Simulation summary

crystal  space group  case  theory  remark  substitutional energy [eV]
Si4C3Ge  No. 38  As on the Ge site, 1/4 substitution  PET-OMAD-S (machine-learned potential)  -  -0.33
ordered Ge0.5Si0.5S2  No. 82  Ga on the Si site, 1/5 substitution  PET-OMat-S (machine-learned potential)  -  0.85
HfSiC2  No. 186  Sb on the Si site, +0.8% biaxial strain in the (0001) plane (indexed on the ordered cell), 1 in 8  WC  doubtful: it includes the strain energy of another functional's geometry  2.65
2H-silicon carbide  -  P on the Si site, 1/18 substitution  SevenNet-0 (machine-learned potential)  -  1.03
CsCl-type FeCo  -  Ni on the Co site, 1/16 substitution  PET-OMat-S (machine-learned potential)  -  0.33
copper germanium selenide (Cu2GeSe3)  No. 8  Bi on the Ge site, 1/5 substitution  PBE  -  0.41
ordered Si0.75Ge0.25  No. 44  P on the Ge site, 1/8 substitution  revPBE  doubtful: it includes the strain energy of another functional's geometry  0.22
HfZrSe2Te2  P2/m  S substituting for Te, 1 in 8  PET-MAD-S 1.6 (machine-learned potential)  doubtful: it includes the strain energy of another functional's geometry  -1.19
Ca2Be4As3P  P1  Se substituting for As (site 2 of 3), 1 in 15  MACE-MPA-0 (machine-learned potential)  -  -0.58
ordered Si0.5Ge0.25Sn0.25  No. 187  Sb on the Sn site, 1/8 substitution  r2SCAN  -  0.43
ZnGaPS  R3m  Se substituting for S, 1 in 7  r2SCAN  -  0.30
heptascandium decachloride (Sc7Cl10)  No. 12  O on the Cl site (site 2 of 5), 1/20 substitution  SevenNet-l3i5 (machine-learned potential)  -  -2.34
PdLi2P2O7  No. 74  F on the O site (site 2 of 3), 1/14 substitution  SevenNet-l3i5 (machine-learned potential)  -  0.72
PbAl2GeI2  -  Sn on the Ge site in a sheet, 1/4 substitution  MACE-MPA-0 (machine-learned potential)  -  -0.06
ordered Mg0.5Zn0.5Te  No. 156  N on the Te site (next to 3 Mg and 1 Zn), 1/18 substitution  revPBE+D3(BJ)  doubtful: it includes the strain energy of another functional's geometry  1.31
ordered Ge0.75Si0.25  No. 160  Al on the Ge site (next to 4 Ge), 1/21 substitution  PBEsol  doubtful: it includes the strain energy of another functional's geometry  0.48
GeSi2O6  C2  In substituting for Ge, 1 in 4  LDA  -  3.74
ordered WSe1.25Te0.75  No. 156  As on the Te site (site 2 of 3), 1/9 substitution  LDA  doubtful: it includes the strain energy of another functional's geometry  0.51
sodium ferrite (NaFeO2)  No. 12  Ni on the Fe site, 1/8 substitution  r2SCAN  doubtful: it includes the strain energy of another functional's geometry  1.81
dicopper antimonide (Cu2Sb)  No. 129  Fe on the Cu site (12-fold site), 1/16 substitution  PBE  -  0.28
GaSc5N6  No. 12  Cd on the Sc site (site 1 of 3), 1/10 substitution  PET-OMat-S (machine-learned potential)  -  6.26
ordered W0.25Mo0.75S1.5Se0.5  No. 156  As on the Se site (next to 3 W), 1/6 substitution  MACE-MPA-0+D3(BJ) (machine-learned potential)  -  1.05
TiNaO2  No. 160  Pb on the Ti site, 1/7 substitution  r²SCAN+rVV10  -  5.71
MoNbN2  No. 187  W on the Mo site, 1/9 substitution  MACE-MPA-0 (machine-learned potential)  -  0.04